DFT results

* AgHgVO₄ (C2/c, No. 15): DFT-r2SCAN ρ 6.77 g/cm^3, energy relative to competing phases 7 meV per atom, atomisation energy per atom 4.20 eV atom⁻¹